Compound  System  Theory  Remark  Result
O interstitial at the asymmetric Σ75 (3 -4 0)/(2 -11 10) GB (θ = 52.2°) in CsCl-structured NiAl  141 sites prescreened with a machine-learned potential, this one at rank 45 from the most stable, 0.81 solute atoms per square nanometre  r2SCAN + Landauer transport  this method missed its lab check on pure metals' clean boundaries; may not be converged  increase in resistance-area product over the clean boundary 0.067 fΩ m²; specific resistance 0.789 fΩ m²; mean electron reflection probability for incidence from the (3 -4 0) grain 44.6 %; mean electron reflection probability for incidence from the (2 -11 10) grain 45.1 %; Landauer conductance divided by cross-sectional area 0.5683 ×10¹⁵ S/m²
transition state for diffusion of F into the Si-terminated C54-TiSi2(111) surface  axes a < b < c, the most weakly bound atom of an adsorbed layer of 10.3 F atoms/nm² (7 per cell), with the others left on the surface, between its most stable site on the surface and that up to 2.15 Å deep  rev-vdW-DF2  the clean surface is partly reconstructed; the layer reconstructs the surface, and other reconstructions may be lower; a whole plane shifted sideways, so it may depend on the slab's size; the saddle leads to a state with a displaced host atom  perpendicular height of fluorine measured from the outermost atoms of the clean surface -0.95 Å; minimum F–Si interatomic distance 1.97 Å; minimum F–Ti interatomic distance 2.02 Å; distance between F and its nearest F neighbour in the adsorbed layer 3.92 Å; Bader charge of the fluorine atom -0.89 e